formula  symmetry  system  theory  remark  result  measured
B6 O12 U1  R-3, no. 148  -  r2SCAN meta-GGA  -  equilibrium crystal shape (ECS) elongation 1; percentage of total facet area from the dominant form in the equilibrium morphology 92 %  -
ThPaN2  P4/mmm  (210) surface  r2SCAN meta-GGA  -  vacuum work function 2.55 eV  -
(NH4)2InCl5·H2O  Pnma, no. 62  -  r2SCAN+rVV10  -  density 2.39 g cm⁻³; energy relative to competing phases -17 meV/atom; cohesive energy E_c 3.31 eV atom⁻¹  -
K2 Mo6 N9  P-62m, no. 189  -  r2SCAN meta-GGA  -  formation energy -0.54 eV atom⁻¹  -
Ca1 N4 Y4  P2/m, no. 10  -  r2SCAN meta-GGA  -  cell volume per atom 16.9 Å3/atom  -
PdHfO4  P2/c  -  r2SCAN meta-GGA  -  magnetic moment per atom 0.00 μB per atom  -
Be4 Sb2 Te3  I41/amd, no. 141  (101) surface  r2SCAN+rVV10  -  specific surface energy 0.66 J/m^2  -
B1 O4 V1  I-4, no. 82  -  DFT (PBEsol)  -  formation energy -2.39 eV atom⁻¹  -
Na2SiO3 (sodium metasilicate)  Cmc21, no. 36  H interstitial defect (H_i)  r2SCAN, against HSE06's band edges  -  donor ionization energy 1.62 eV; acceptor level position above E_v 4.13 eV; energy separation between the deepest defect level and the nearest band edge 1.62 eV; formation energy of H_i⁺ at the VBM relative to H2 gas -1.45 eV  -
O10 P2 Ti1 W1  P4/n, no. 85  -  r2SCAN+U+rVV10  -  compression modulus 65 GPa  -
Mg1 O5 Si2  Pbcn, no. 60  -  r2SCAN meta-GGA  -  formation energy -3.02 eV atom⁻¹  -
N1 Si3 Zr5  P63/mcm, no. 193  -  r2SCAN meta-GGA  -  theoretical VBM–CBM gap 0.00 eV  -
Cd18 N19 Zr36  Amm2, no. 38  neutral N vacancy (V_N), in the nitrogen-rich limit  r2SCAN meta-GGA  -  formation energy 1.40 eV  -
Ca1 Rh3 Si2  Imma, no. 74  (121) surface  r2SCAN meta-GGA  -  specific surface energy 1.85 J/m^2  -
HoAsO4 (holmium arsenate)  I41/a, no. 88  -  HSE06 hybrid DFT  4f levels left out  theoretical minimum direct energy gap 6.10 eV; theoretical SOC-corrected band gap 6.09 eV  -
Nb1 O16 Pb1 Sc3 Ti4  P-1, no. 2  -  r2SCAN meta-GGA  -  formation energy -3.24 eV atom⁻¹  -
Ba3 Bi1 O5  P4/m, no. 83  -  HSE06 hybrid DFT  -  theoretical VBM–CBM gap 0.30 eV  -
B1 Ga1 O5 Zn2  Pbam, no. 55  -  r2SCAN meta-GGA  -  cell volume per atom 9.5 Å3/atom  -
As1 Cu12 S2 Se3  P-1, no. 2  -  DFT (PBEsol)  -  elastic shear modulus 15 GPa; modulus of elasticity 42 GPa  -
PbGeS4  P21/c  -  r2SCAN meta-GGA  -  cell volume per atom 28.4 Å3/atom  -
La2 O4 Pd1  I41/acd, no. 142  -  HSE06 hybrid DFT  -  theoretical minimum direct energy gap 1.44 eV; theoretical SOC-corrected band gap 1.39 eV; density 7.10 g cm⁻³; energy relative to competing phases 23 meV/atom  La2 O4 Pd1 (I4/mmm): density 7.177 g/cm³ (powder, X-ray)
Ce1 O8 Th3  Pm-3m, no. 221  -  r2SCAN meta-GGA  -  cell volume per atom 14.3 Å3/atom  -
wakefieldite (yttrium orthovanadate)  -  neutral O vacancy (Vac_O)  r2SCAN+U  -  change in total supercell magnetisation on introducing a vacancy 2 μB  -
Cs1 Ge2 Pd1 Rb1  P-1, no. 2  -  DFT (PBEsol)  -  formation energy -0.20 eV atom⁻¹  -